Calculated properties

## IrSbSe in Pmn21
r2SCAN with spin-orbit coupling results
r²SCAN spin-splitting energy ΔE at the CBM: 120 meV
spin splitting at the top of the valence band with the r2SCAN meta-GGA: 10 meV